Calculated properties

DFT-r2SCAN run on MnSc24Se24S23 [P1] finished: elastic shear modulus = 23 GPa, elastic modulus (E) = 60 GPa
r2SCAN+rVV10 run on Zn2GeTe4 [I-4] finished: elastic shear modulus = 23 GPa, elastic modulus (E) = 57 GPa
r2SCAN+U run on Li2FeScSi4O12 [C2] finished: elastic shear modulus = 66 GPa, elastic modulus (E) = 166 GPa
DFT-r2SCAN run on K4CaF6 [R-3c] finished: elastic shear modulus = 16 GPa, elastic modulus (E) = 40 GPa